Q: What does r²SCAN+D3(BJ)-ATM give for NaAgLiRhH<sub>6</sub> (P3m1)?
A: The ΔE<sub>f</sub> is -0.3 eV per atom.

Q: What does MS2 give for Zr<sub>3</sub>NiCu<sub>2</sub>Al<sub>3</sub> (P-62m)?
A: The ΔE<sub>f</sub> is -0.6 eV per atom.

Task: estimate the EAM (force field) result for Zr<sub>8</sub>Co<sub>2</sub>NiPt (P422).
Answer: V/N 19 Å³/atom

Task: estimate the DFT-LDA result for Ti2AgAl3 (P3m1) (remark: doubtful: it includes the strain energy of another functional's geometry).
Answer: ΔE<sub>f</sub> -0.1 eV per atom

Task: estimate the GGA-PBEsol result for YHfSb (P4/nmm).
Answer: resistivity–mean free path product in the basal plane 12.12 10⁻¹⁶ Ω m², (ρλ)_c 40.42 10⁻¹⁶ Ω m², Poisson's ratio (Voigt–Reuss–Hill average) 0.294, longitudinal sound speed in the polycrystalline material 4.143 km/s, shear sound speed (polycrystalline) 2.238 km/s and elastic-constant Debye temperature T<sub>D</sub> 257.0 K

Q: What does B3LYP give for ordered Mg<sub>0.2</sub>Cd<sub>0.8</sub>S (I-4)?
A: The computed smallest direct gap is 2.827 eV.

Q: What does GGA-PBEsol give for Zr<sub>3</sub>Sb (Pm-3m) (on the lattice of Ti3Sb)?
A: The electronic DOS in a window of about ±0.2 eV centered on the Fermi energy is 1.225 states/eV per atom, the Fermi-surface average of v<sub>F</sub> is 3.857 10⁵ m/s, the directionally averaged bare plasma frequency is 6.086 eV and the ⟨ρλ⟩ (orientational average) is 6.302 10⁻¹⁶ Ω m².

Task: estimate the r²SCAN result for ZnPbSn<sub>2</sub>P<sub>3</sub>Sb (P1) (+1% biaxial strain in the (100) plane, other dimensions held).
Answer: E<sub>strain</sub> 1.738 meV per atom and mean biaxial stress (tension positive) 0.998 GPa

Task: estimate the GGA-PBEsol result for SrBe<sub>2</sub>P<sub>2</sub> (I4/mmm).
Answer: C<sub>33</sub> 128.9 GPa, C<sub>44</sub> 29.51 GPa, Poisson's ratio (Voigt–Reuss–Hill average) 0.263, longitudinal sound speed in the polycrystalline material 6.215 km/s, shear sound speed (polycrystalline) 3.523 km/s and elastic-constant Debye temperature T<sub>D</sub> 459.3 K

Task: estimate the PET-OMat-S (machine-learned potential) result for K2Na2HfTe4 (C222) (remark: without LO-TO splitting).
Answer: highest Γ-point phonon frequency 212 cm^-1

Task: estimate the PET-OMAD-S (machine-learned potential) result for CaRh<sub>2</sub>B<sub>2</sub> (Fddd).
Answer: ΔE<sub>f</sub> -0.6 eV per atom

Q: What does PBEsol+D3 give for RbLiTeCl<sub>6</sub> (P312) (remark: doubtful: it relaxed to a cell whose proportions differ from the given one's by over 8%)?
A: The C<sub>13</sub> is 12.80 GPa, the C<sub>33</sub> is 13.90 GPa, the C<sub>44</sub> is 8.13 GPa, the Poisson's ratio (Voigt–Reuss–Hill average) is 0.357, the longitudinal sound speed in the polycrystalline material is 2.883 km/s and the shear sound speed (polycrystalline) is 1.358 km/s.

Task: estimate the PET-OMat-S (machine-learned potential) result for Sc<sub>4</sub>PtIr<sub>3</sub> (I4/mmm) (remark: without LO-TO splitting).
Answer: highest Γ-point phonon frequency 326 cm^-1

Q: What does OFR2 give for MnCu (P4/mmm) (on the lattice of MnPd)?
A: The electronic DOS in a window of about ±0.4 eV centered on the Fermi energy is 0.583 states/eV per atom and the largest local spin magnetic moment μ<sub>spin</sub> is 3.827 μ_B.

Q: What does optB88-vdW give for HfZn<sub>3</sub> (Pm-3m) (remark: without LO-TO splitting)?
A: The highest Γ-point phonon frequency is 184 cm^-1.

Task: estimate the mBEEF result for LaPd<sub>2</sub>Al (R-3m).
Answer: ΔE<sub>f</sub> -1.0 eV per atom